Simulation summary

[r2SCAN+rVV10] monoclinic RbKPbSnBr2Cl4 (space group P21/m): heat of formation = -1.61 eV per atom
[DFT-r2SCAN] monoclinic BaSr4Ni (space group C2/c): heat of formation = 0.03 eV per atom